## SnZrTiS₆, atomically thin sheet
HSE06 hybrid DFT results
remark: doubtful: it includes the strain energy of another functional's geometry
alloy formation energy referenced to the corresponding TiSn₂S₆ and TiZr₂S₆ sheets: 10.58 meV atom⁻¹